CdZn4Se2Te3 (R3m, no. 160), +1% uniaxial strain along [1-100] by PBEsol => V/N 26.9 A^3/atom
Ge13C (I-4m2, no. 119), -1% biaxial strain in the (001) plane by GFN1-xTB (tight binding) => V/N 22.3 A^3/atom